DD-PBE0 on HSE06 geometries predicts that Ga on Al's site next to Ti on Al's site in wurtzite AlN (P63mc) (charge 0, spin 1/2, about C1 symmetry, nucleus: Al with 4 N at 1.87 to 1.90 Å, 3.15 Å from the atom with the most spin) has a quadrupole coupling eQVzz/h of ²⁷Al of 1.80 MHz and a net spin on the atom (in its Voronoi cell) of 0.004 electrons.
r²SCAN on HSE06 geometries gives a Hf–Hf defect pair (Hf_Al–Hf_Al) in θ-Al2O3 (C2/m) (charge +1, spin 1/2, on the Al site with 6 O at a mean 1.93 Å and the Al site with 6 O at a mean 1.93 Å, about Cs symmetry, nucleus: Al with 4 O at 1.74 to 1.78 Å, 3.28 Å from the atom with the most spin, mean of 2 alike) (remark: the sign means little, as η is near 1) a quadrupole coupling eQVzz/h of ²⁷Al of 7.99 MHz.